Calculated properties

Q: What does DFT (r2SCAN) give for Ga2Hf3Sb [Pbcm, #57] (remark: metallic, and in good metals electrons carry most of the heat)?
A: The B/G ratio is 1.78, the longitudinal speed of sound is 4.41 km/s, the vt is 2.50 km/s, the vm is 2.78 km/s, the ΘD is 310 K and the κL,min is 0.73 W/m-K.

Q: What does r2SCAN+U give for Cs3FeO3 [P21/c]?
A: The single-crystal elastic constant C46 is 4.3 GPa.

Q: What does DFT (r2SCAN) give for half-Heusler PdMgSb?
A: The D(EF) with spin-orbit interaction is 0.39 per eV per atom.

Q: What does DFT (r2SCAN) give for Ni2Mg3La [C2/m, #12]?
A: The Drude plasma energy ħΩ_p is 3.53 eV, the √⟨v_F²⟩ is 4.33 ×10⁵ m/s, the figure of merit ρ0λ is 18.1 ×10⁻¹⁶ Ω m², the lowest plasma frequency ωp is 3.14 eV, the largest principal plasma frequency is 4.11 eV and the resistivity–mean free path product along the best axis is 13.8 ×10⁻¹⁶ Ω m².

Q: What does DFT (r2SCAN) give for PdRhTeO6 [P-31c]?
A: The size of the spin moment per palladium atom with spin-orbit interaction included is 0.69 Bohr magnetons.

Task: estimate the DFT (r2SCAN) result for AgPd2Ca5 [I4/mcm, #140].
Answer: interband ε2 at 3 eV 4.6 and interband ε2 at 5 eV 3.6

Q: What does DFT (r2SCAN) give for AuPd6Te [Fm-3m, #225]?
A: The real part of the dielectric function at 633 nm is -6.0 and the imaginary dielectric function ε2(633 nm) is 23.

Task: estimate the DFT (r2SCAN) result for SnRhPr [P-62m, #189].
Answer: absorption cross section per unit volume of a small sphere in water from 400 to 700 nm 12 μm²/μm³ and absorption cross section per unit volume of a small sphere in water from 700 to 1350 nm 5.7 μm²/μm³

Q: What does DFT (r2SCAN) give for Zn3Ni2Ba [Cmcm, #63]?
A: The Ba-5d N(EF) per eV per Ba atom is 0.93, the Ni-3d N(EF) per eV per Ni atom is 0.45 and the Zn-3d N(EF) per eV per Zn atom is 0.013.

Q: What does r2SCAN+rVV10 give for La2GaSb4 [P-4m2]?
A: The mean Bader charge on lanthanum atoms is 1.49 e, the mean Bader charge on gallium atoms is 0.09 e and the mean Bader charge on antimony atoms is -0.77 e.

Q: What does r2SCAN+rVV10 give for BaTiTe3 [C2221]?
A: The calculated energy gap including spin-orbit interaction is 0.00 eV.

Q: What does r2SCAN+rVV10 give for V2MnSe4S2 [R3m, #160]?
A: The mean Bader charge on manganese atoms is 1.26 e, the mean Bader charge on vanadium atoms is 1.36 e, the mean Bader charge on selenium atoms is -0.67 e and the mean Bader charge on sulfur atoms is -0.64 e.

Q: What does DFT (r2SCAN) give for BeCu2SiS4 [I-42m, #121]?
A: The Be NQCC (absolute value) is 0.189 MHz, the frequency of the uppermost Be NQR line is 0.094 MHz, the electric field gradient (EFG) Vzz at silicon nuclei is 0.93 ×10²¹ V/m², the quadrupole asymmetry parameter for silicon is 0.00, the electric field gradient (EFG) Vzz at sulfur nuclei is 10.8 ×10²¹ V/m² and the quadrupole asymmetry parameter for sulfur is 0.54.

Q: What does DFT (r2SCAN) give for LiV3O12Te2 [P-1, #2]?
A: The mean Bader charge on lithium atoms is 0.92 e, the mean Bader charge on vanadium atoms is 2.32 e, the mean Bader charge on tellurium atoms is 2.48 e and the mean Bader charge on oxygen atoms is -1.07 e.

Task: estimate the DFT (r2SCAN) result for RuNi2Sc6 [Immm, #71].
Answer: Sc 3d orbital occupancy per atom 1.9, Sc 3d-band center vs. EF (occupied states) -1.52 eV, Ni 3d orbital occupancy per atom 8.9, Ni 3d-band center vs. EF (occupied states) -2.28 eV, Ru 4d orbital occupancy per atom 7.6 and Ru 4d-band center vs. EF (occupied states) -1.97 eV

Q: What does DFT (r2SCAN) give for InRh7 [Fm-3m, #225]?
A: The real part of the dielectric function at 633 nm is -29 and the imaginary dielectric function ε2(633 nm) is 21.